According to r²SCAN+rVV10, the (0001) surface of Co3PtNi3 (space group P63/m) (4.1 Å film) has a net magnetic moment μ of 1.24 μB/atom. At the rev-vdW-DF2+SOC level, KTlInTiCl$_6$ (space group #146) shows a net magnetic moment μ of 0.10 μB/atom. At the vdW-DF2 level, Mn4Co2SiGe (space group P-4m2) shows a net magnetic moment μ of 0.75 μB/atom. According to HSE, YHf$_4$Co$_5$ (space group #123) has a net magnetic moment μ of 0.42 μB/atom. According to LDA+U, Mg$_2$ZnCoF$_8$ (space group #2) has a net magnetic moment μ of 0.25 μB/atom. According to HISS, the (100) CaMnSb$_2$ surface (space group #129) (t$_{film}$ = 6.4 Å) (remark: not the ground state) has a net magnetic moment μ of 0.85 μB/atom. According to PBEsol+SOC, the (100) Pt$_4$NiGa surface (space group #65) (t$_{film}$ = 7.8 Å) has a net magnetic moment μ of 0.11 μB/atom. At the HSE level, Mg$_2$MnI$_3$Br$_3$ (space group #1) shows a net magnetic moment μ of 0.56 μB/atom. According to HSE, the (110) MnPd$_4$ surface (space group #87) (t$_{film}$ = 8.6 Å) (remark: not the ground state) has a net magnetic moment μ of 1.08 μB/atom. At the WC level, Co$_2$FeSi (space group #221) shows a net magnetic moment μ of 1.28 μB/atom. Experimentally, Co2FeSi (phase not stated) has a saturation moment per atom of 1.5 μB (bulk sample). According to rVV10, a sheet of VSnPtSe$_6$ (space group #8) (N = 2 layers) has a net magnetic moment μ of 0.11 μB/atom. According to r²SCAN, the (111) Ta$_2$Co$_6$B surface (space group #225) (t$_{film}$ = 12.7 Å) has a net magnetic moment μ of 0.26 μB/atom. According to GGA-PBEsol, PrAl2Si2 (space group P-3m1) has a net magnetic moment μ of 0.47 μB/atom. At the HSE level, the (100) orthorhombic lanthanum vanadium trioxide surface (t$_{film}$ = 8.2 Å) (remark: not the ground state) shows a net magnetic moment μ of 0.40 μB/atom. At the r²SCAN+D3(BJ) level, TaCr$_2$S$_6$ (space group #162) shows a net magnetic moment μ of 0.56 μB/atom. According to EV93, the (110) Hf$_2$MnRh surface (space group #225) (t$_{film}$ = 6.7 Å) has a net magnetic moment μ of 0.38 μB/atom. At the GGA-PBEsol level, SrEu$_3$Mg$_4$Bi$_8$ (space group #38) shows a net magnetic moment μ of 1.28 μB/atom. According to BEEF-vdW, Fe$_2$Rh$_2$Pt$_5$ (space group #69) has a net magnetic moment μ of 0.98 μB/atom. According to r²SCAN, Cu$_2$FeGe$_3$ (space group #65) has a net magnetic moment μ of 0.32 μB/atom. According to GGA-PBEsol, CeCoSb2 (space group P4/nmm) has a net magnetic moment μ of 0.20 μB/atom. At the r²SCAN level, the (110) MnRu$_5$Ga$_4$ surface (space group #123) (t$_{film}$ = 8.4 Å) (remark: doubtful) shows a net magnetic moment μ of 0.36 μB/atom. At the LDA level, the (010) Pu$_2$Pt surface (space group #62) (t$_{film}$ = 8.2 Å) shows a net magnetic moment μ of 3.74 μB/atom. According to r²SCAN, Al$_2$VO$_5$ (space group #63) has a net magnetic moment μ of 0.12 μB/atom. At the GGA-PBEsol level, the (110) MnBiO$_4$ surface (space group #141) (t$_{film}$ = 5.1 Å) shows a net magnetic moment μ of 0.33 μB/atom. At the HSE level, a (100) film of ordered Mn$_2$Ga$_{0.5}$Al$_{0.5}$ (~8 Å thick ({110} of the parent tetragonal lattice), outermost Al replaced by Si) shows a net magnetic moment μ of 2.40 μB/atom. According to GGA-PBEsol, MoCo$_3$ (space group #59) has a net magnetic moment μ of 0.30 μB/atom. According to TASK, Ta2VO6 (space group P-31m) has a net magnetic moment μ of 0.33 μB/atom. At the r²SCAN level, Pd$_{10}$CdNi (space group #12) shows a net magnetic moment μ of 0.30 μB/atom. According to HSE, the (11-20) Mn$_2$SnF$_6$ surface (space group #162) (t$_{film}$ = 8.3 Å) has a net magnetic moment μ of 1.11 μB/atom. According to r²SCAN, MnRh$_2$Ga (space group #225) has a net magnetic moment μ of 1.09 μB/atom. According to HSE, a (100) film of Fe2O3 (about 10 Å thick, with Co for the outermost Fe) has a net magnetic moment μ of 0.53 μB/atom. According to optB88-vdW, TlCdCrCl$_6$ (space group #149) has a net magnetic moment μ of 0.33 μB/atom.